We ran r2SCAN with spin–orbit coupling on PdSbTe [P2_13, No. 198] (r2SCAN structure) and found that its product of bulk resistivity and electron mean free path, ρ₀λ, for constant mean free path is 20.9 ×10⁻¹⁶ Ω m².
We ran LAK on Sc2Ni2Sn [P4/mbm, No. 127] (r2SCAN structure) and found that its ρ₀λ product along a (constant mean free path approximation) is 19.7 ×10⁻¹⁶ Ω m², its product of bulk resistivity and electron mean free path for current along c, with constant mean free path is 7.04 ×10⁻¹⁶ Ω m² and its ρλ product (constant mean free path, from the direction-averaged conductivity) is 12.3 ×10⁻¹⁶ Ω m².
When YOsB4 [Pbam] (r2SCAN structure, axes c < a < b) is calculated with r2SCAN, the ρ₀λ product along a (constant mean free path approximation) is 26.2 ×10⁻¹⁶ Ω m², the resistivity–mean free path product for transport along b, constant-λ approximation is 28.7 ×10⁻¹⁶ Ω m², the product of bulk resistivity and electron mean free path for current along c, with constant mean free path is 36.1 ×10⁻¹⁶ Ω m² and the ρλ product (constant mean free path, from the direction-averaged conductivity) is 29.8 ×10⁻¹⁶ Ω m².
When SrNiIn4 [Cmcm, No. 63] (r2SCAN structure, axes a < c < b) is calculated with HSE06, the ρ₀λ product along a (constant mean free path approximation) is 12.0 ×10⁻¹⁶ Ω m², the resistivity–mean free path product for transport along b, constant-λ approximation is 23.3 ×10⁻¹⁶ Ω m², the product of bulk resistivity and electron mean free path for current along c, with constant mean free path is 17.7 ×10⁻¹⁶ Ω m² and the ρλ product (constant mean free path, from the direction-averaged conductivity) is 16.4 ×10⁻¹⁶ Ω m².
When RbTe6 [C2/c, No. 15] (r2SCAN structure, axes b < a < c) is calculated with r2SCAN (remark: without dispersion, so weakly bound layers or chains may lie too far apart), the ρλ product (constant mean free path, from the direction-averaged conductivity) is 40.7 ×10⁻¹⁶ Ω m².
We ran LAK on SrMg2Pd [Cmcm, No. 63] (r2SCAN structure, axes a < c < b) and found that its ρ₀λ product along a (constant mean free path approximation) is 14.5 ×10⁻¹⁶ Ω m², its resistivity–mean free path product for transport along b, constant-λ approximation is 24.9 ×10⁻¹⁶ Ω m², its product of bulk resistivity and electron mean free path for current along c, with constant mean free path is 11.8 ×10⁻¹⁶ Ω m² and its ρλ product (constant mean free path, from the direction-averaged conductivity) is 15.5 ×10⁻¹⁶ Ω m².
When 1T-iridium ditelluride (r2SCAN structure) is calculated with r2SCAN with spin–orbit coupling (remark: without dispersion, so weakly bound layers or chains may lie too far apart), the ρ₀λ product along a (constant mean free path approximation) is 13.7 ×10⁻¹⁶ Ω m², the product of bulk resistivity and electron mean free path for current along c, with constant mean free path is 26.5 ×10⁻¹⁶ Ω m² and the ρλ product (constant mean free path, from the direction-averaged conductivity) is 16.4 ×10⁻¹⁶ Ω m².
When ZrTi2Ni9 [R-3m, No. 166] (r2SCAN structure) is calculated with PBEsol, the ρ₀λ product along a (constant mean free path approximation) is 59.8 ×10⁻¹⁶ Ω m², the product of bulk resistivity and electron mean free path for current along c, with constant mean free path is 29.5 ×10⁻¹⁶ Ω m² and the ρλ product (constant mean free path, from the direction-averaged conductivity) is 44.5 ×10⁻¹⁶ Ω m².
When NaLi5Sn4 [R3m, No. 160] (r2SCAN structure) is calculated with LAK, the ρ₀λ product along a (constant mean free path approximation) is 34.4 ×10⁻¹⁶ Ω m², the product of bulk resistivity and electron mean free path for current along c, with constant mean free path is 37.5 ×10⁻¹⁶ Ω m² and the ρλ product (constant mean free path, from the direction-averaged conductivity) is 35.4 ×10⁻¹⁶ Ω m².
When YNiGe [Pnma, No. 62] (r2SCAN structure, axes b < a < c) is calculated with LAK, the ρ₀λ product along a (constant mean free path approximation) is 19.8 ×10⁻¹⁶ Ω m², the resistivity–mean free path product for transport along b, constant-λ approximation is 11.0 ×10⁻¹⁶ Ω m², the product of bulk resistivity and electron mean free path for current along c, with constant mean free path is 22.4 ×10⁻¹⁶ Ω m² and the ρλ product (constant mean free path, from the direction-averaged conductivity) is 16.1 ×10⁻¹⁶ Ω m².
When Zr2Ga [I4/mcm, No. 140] (r2SCAN structure) is calculated with PBEsol, the ρ₀λ product along a (constant mean free path approximation) is 14.5 ×10⁻¹⁶ Ω m², the product of bulk resistivity and electron mean free path for current along c, with constant mean free path is 9.09 ×10⁻¹⁶ Ω m² and the ρλ product (constant mean free path, from the direction-averaged conductivity) is 12.1 ×10⁻¹⁶ Ω m².
We ran r2SCAN on BaCu8As4 [I4/m, No. 87] (r2SCAN structure) and found that its ρ₀λ product along a (constant mean free path approximation) is 37.9 ×10⁻¹⁶ Ω m², its product of bulk resistivity and electron mean free path for current along c, with constant mean free path is 12.6 ×10⁻¹⁶ Ω m² and its ρλ product (constant mean free path, from the direction-averaged conductivity) is 22.8 ×10⁻¹⁶ Ω m².